First-principles data

| crystal | theory | remark | result |
|---|---|---|---|
| amorphous La16.7Nb16.7O66.7 | r2SCAN with HSE06's shift | a learned potential made the glass | calculated optical band gap (Tauc) 4.60 eV; refractive index at 633 nm 2.098 |
| amorphous InGeTe (atomic ratio In:Ge:Te = 10:23:67) | r2SCAN with HSE06's shift | a learned potential made the glass | refractive index at 1550 nm 4.480 |
| amorphous Zn74Mg15Zr11 oxide | r2SCAN+rVV10 | a learned potential made the glass | mass density ρm 5.143 g cm⁻³; tensile modulus 99.4 GPa; average cation coordination 4.40; average nearest-neighbor bond length 2.004 Å; energy of formation ΔEf -2.04 eV per atom |
| amorphous As50Sb10Sn10Te30 | r2SCAN with HSE06's shift | a learned potential made the glass | refractive index at 1550 nm 4.922 |
| amorphous Si72Al20Y8 oxide | hybrid DFT (HSE06) | a learned potential made the glass | calculated gap with tail states 5.78 eV |
| amorphous Al25.6B7.4Zr5.8O61.2 | r2SCAN with HSE06's shift | a learned potential made the glass | calculated optical band gap (Tauc) 5.66 eV; refractive index at 633 nm 1.758 |
| amorphous As29S71 | hybrid DFT (HSE06) | a learned potential made the glass | calculated electronic gap not counting tail states 2.75 eV |
| amorphous La22.6Hf14.5O62.9 | r2SCAN with HSE06's shift | a learned potential made the glass | calculated optical band gap (Tauc) 5.31 eV; refractive index at 633 nm 2.064 |
| amorphous Si28.9Ba5.9La4.8O39.2N21.1 | DFT (r2SCAN) | a learned potential made the glass | static relative permittivity εr 10.2 |
| amorphous SbTeS (atomic ratio Sb:Te:S = 7:79:14) | r2SCAN with HSE06's shift | a learned potential made the glass | refractive index at 1550 nm 4.636 |
| amorphous Zn65W20Ge15 oxide | r2SCAN+rVV10 | a learned potential made the glass | mass density ρm 5.755 g cm⁻³; tensile modulus 64.0 GPa; average cation coordination 4.51; average nearest-neighbor bond length 1.925 Å; energy of formation ΔEf -1.83 eV per atom |
| amorphous GeSbSe (atomic ratio Ge:Sb:Se = 7:25:68) | r2SCAN with HSE06's shift | a learned potential made the glass; this method failed a lab check: Tauc gap, between like materials | calculated optical band gap (Tauc) 1.41 eV |
| amorphous Ta14.9Hf8.1La4.7Nb3.4O68.9 | DFT (r2SCAN) | a learned potential made the glass | static relative permittivity εr 20.5 |
| amorphous La36.1Hf4O55.1N4.8 | DFT (r2SCAN) | a learned potential made the glass | static relative permittivity εr 25.7 |
| amorphous SiC4.333N1.333 (2.820 g/cc) | r2SCAN+rVV10 | a learned potential made the glass | tensile modulus 295 GPa; average atomic coordination 3.31; average nearest-neighbor bond length 1.562 Å; energy of formation ΔEf 0.172 eV per atom; hydrostatic pressure 9.7 GPa |
| amorphous Si16.8Al11Y8.8O63.4 | DFT (r2SCAN) | a learned potential made the glass | static relative permittivity εr 7.93 |
| amorphous Ge25Sb20Se33Te22 | r2SCAN+rVV10 | a learned potential made the glass | mass density ρm 5.184 g cm⁻³; tensile modulus 22.8 GPa; average atomic coordination 2.77; average nearest-neighbor bond length 2.627 Å; energy of formation ΔEf -0.0800 eV per atom |
| amorphous Sb41As5Se54 | DFT (r2SCAN) | a learned potential made the glass | static relative permittivity εr 29.5 |
| amorphous SbTeSe (atomic ratio Sb:Te:Se = 40:8:52) | r2SCAN+rVV10 | a learned potential made the glass | mass density ρm 5.248 g cm⁻³; tensile modulus 18.4 GPa; average atomic coordination 2.54; average nearest-neighbor bond length 2.674 Å; energy of formation ΔEf -0.169 eV per atom |
| amorphous GeTeSe (atomic ratio Ge:Te:Se = 32:43:25) | DFT (r2SCAN) | a learned potential made the glass | static relative permittivity εr 17.8 |
| amorphous As27Ge18S55 | hybrid DFT (HSE06) | a learned potential made the glass | calculated electronic gap not counting tail states 2.67 eV |
| amorphous Si28.3B12.7O26N33.1 | DFT (r2SCAN) | a learned potential made the glass | static relative permittivity εr 5.72 |
| amorphous GeTeSeS (atomic ratio Ge:Te:Se:S = 32:18:12:38) | r2SCAN with HSE06's shift | a learned potential made the glass | refractive index at 1550 nm 2.541 |
| amorphous Ti13.3Nb10.1Zr8.2O68.4 | r2SCAN with HSE06's shift | a learned potential made the glass | calculated optical band gap (Tauc) 4.15 eV; refractive index at 633 nm 2.263 |
| amorphous Ta18.5Ti11.8O69.7 | DFT (r2SCAN) | a learned potential made the glass | static relative permittivity εr 22.0 |
| amorphous GaSiAsSe (atomic ratio Ga:Si:As:Se = 9:36:22:33) | r2SCAN with HSE06's shift | a learned potential made the glass | refractive index at 1550 nm 2.900 |
| amorphous Hf53Al25Lu22 oxide | r2SCAN with HSE06's shift | a learned potential made the glass | calculated optical band gap (Tauc) 5.54 eV; refractive index at 633 nm 1.981 |
| amorphous GeTeS (atomic ratio Ge:Te:S = 47:43:10) | r2SCAN+rVV10 | a learned potential made the glass | mass density ρm 5.279 g cm⁻³; tensile modulus 30.2 GPa; average atomic coordination 2.95; average nearest-neighbor bond length 2.654 Å; energy of formation ΔEf 0.0171 eV per atom |
| amorphous Zn18.5Ge8.1W7.4Si3O63 | DFT (r2SCAN) | a learned potential made the glass | static relative permittivity εr 10.3 |
| amorphous Si27.5Li11.8O60.8 | r2SCAN+rVV10 | a learned potential made the glass | mass density ρm 2.326 g cm⁻³; tensile modulus 64.4 GPa; average cation coordination 3.90; average nearest-neighbor bond length 1.730 Å; energy of formation ΔEf -2.87 eV per atom |
| amorphous In26.8Zn16.5O56.7 | r2SCAN+rVV10 | a learned potential made the glass | mass density ρm 6.444 g cm⁻³; tensile modulus 104 GPa; average cation coordination 5.05; average nearest-neighbor bond length 2.106 Å; energy of formation ΔEf -1.69 eV per atom |
| amorphous Sb40Ag10Se50 | DFT (r2SCAN) | a learned potential made the glass | static relative permittivity εr 30.6 |